First-principles data

| Crystal | Case | Functional | Remark | Result |
|---|---|---|---|---|
| reactant complex of the gas-phase oxidative addition Ru(cymene) + NH3 → RuH(cymene)(NH2) | triplet; cymene: p-cymene | ωB97X-D3(BJ) | - | N-H distance (bond that the reaction breaks) 1.01 Å; N-H Mayer bond order (bond that the reaction breaks) 0.98; Ru-N distance (bond that the reaction forms) 2.23 Å; Ru-N Mayer bond order (bond that the reaction forms) 0.32; Ru-H distance (bond that the reaction forms) 2.75 Å; Ru-H Mayer bond order (bond that the reaction forms) 0.00 |
| transition state of the gas-phase oxidative addition Ru(CH3)Cp(CO) + NH3 → RuH(CH3)(NH2)Cp(CO) | singlet pathway | ωB97X-D3(BJ) | - | N-H distance (breaking bond) 1.59 Å; N-H Mayer bond order (breaking bond) 0.30; Ru-N distance (forming bond) 2.13 Å; Ru-N Mayer bond order (forming bond) 0.63; Ru-H distance (forming bond) 1.58 Å; Ru-H Mayer bond order (forming bond) 0.59 |
| the transition state of the gas-phase oxidative addition RhH(CO)3 + NH3 → RhH2(NH2)(CO)3 | singlet path | ωB97X-D3(BJ) | - | N-H distance (breaking bond) 1.58 Å; N-H Mayer bond order (breaking bond) 0.36; Rh-N distance (forming bond) 2.12 Å; Rh-N Mayer bond order (forming bond) 0.62; Rh-H distance (forming bond) 1.59 Å; Rh-H Mayer bond order (forming bond) 0.61 |
| gas-phase oxidative addition MoHCp(CO)2 + NH3 → MoH2(NH2)Cp(CO)2 | - | ωB97X-D3(BJ) | a species has a lower, rearranged form | N-H distance (broken bond, in the product) 2.39 Å; N-H Mayer bond order (broken bond, in the product) 0.02; Mo-N distance (new bond in the product) 2.10 Å; Mo-N Mayer bond order (new bond in the product) 0.99; Mo-H distance (new bond in the product) 1.68 Å; Mo-H Mayer bond order (new bond in the product) 0.85 |
| TS of the oxidative addition Ru(CO)4(g) + NH3(g) → RuH(NH2)(CO)4(g) | singlet pathway | ωB97X-D3(BJ) | - | N-H distance (breaking bond) 1.53 Å; N-H Mayer bond order (breaking bond) 0.32; Ru-N distance (forming bond) 2.17 Å; Ru-N Mayer bond order (forming bond) 0.53; Ru-H distance (forming bond) 1.65 Å; Ru-H Mayer bond order (forming bond) 0.60 |
| gaseous NHCl2⁻ | doublet, in loosely held pieces, anion of: dichloroamine | ωB97X-D3(BJ) | - | N-H distance 1.055 Å; shortest N-Cl distance 1.676 Å |
| the gas-phase oxidative addition WCp2 + NH3 → WH(NH2)Cp2 | - | ωB97X-D3(BJ) | - | N-H distance (broken bond, in the product) 2.41 Å; N-H Mayer bond order (broken bond, in the product) 0.00; W-N distance (new bond in the product) 2.06 Å; W-N Mayer bond order (new bond in the product) 1.05; W-H distance (new bond in the product) 1.70 Å; W-H Mayer bond order (new bond in the product) 0.89 |
| TS of the oxidative addition RhCl(PF3)(g) + NH3(g) → RhH(NH2)Cl(PF3)(g) | singlet pathway | ωB97X-D3(BJ) | - | N-H distance (breaking bond) 1.57 Å; N-H Mayer bond order (breaking bond) 0.33; Rh-N distance (forming bond) 2.01 Å; Rh-N Mayer bond order (forming bond) 0.74; Rh-H distance (forming bond) 1.55 Å; Rh-H Mayer bond order (forming bond) 0.64 |